First-principles data

Task: estimate the r2SCAN result for an O atom (bonded to 2 In, 1 Ga and 1 Zn; 3.19 Å from the defect) at an O vacancy (charge 0; the missing O was bonded to 2 Ga and 1 Zn; nearest metals Ga at 1.3 Å, Zn at 1.9 Å, Ga at 2.5 Å, Ga at 3.1 Å and Zn at 3.4 Å) in amorphous-phase InGaZnO₄ (remark: not checked against measurements; a learned potential made the glass; with the core hole its sign may differ).
Answer: O 1s binding energy shift in the initial-state approximation, relative to the O mean in the pristine film 0.10 eV and initial-state contribution to the O 1s binding energy shift, referenced to the same atom with no defect present -0.27 eV